First-principles data

Compound, Space group, Case, Theory, Remark, Result
tetragonal Ag3BiSe4, "I-42m, tetragonal", "+2.4% biaxial strain in (001), no Poisson relaxation", DFT (PBEsol), -, N(E) within ~0.2 eV of EF 0.641 states/eV per atom; energy difference ΔE with respect to the unstrained lattice 10.47 meV/atom; average of the two in-plane principal stresses (tension taken as positive) 2.430 GPa
BiSb3SeTe5, -, "sheet, +4% uniaxial strain in its plane, at right angles to a shortest lattice vector", DFT (r2SCAN), -, CBM effective mass 0.13 m0
tetragonal SrPtSn2Ge, "I4mm, tetragonal", -, HISS, -, c33 133.7 GPa; c44 38.83 GPa; ν (Hill average) 0.287; isotropic aggregate VP 3.978 km s⁻¹; polycrystalline transverse sound velocity 2.172 km s⁻¹; Debye temperature derived from elastic moduli 250.8 K
orthorhombic Rb4F3Br, "Pmmm, orthorhombic", constrained to the Cs4F3Br lattice, vdW-DF-cx, doubtful, harmonic mean of the directional hole effective masses 1.998 m0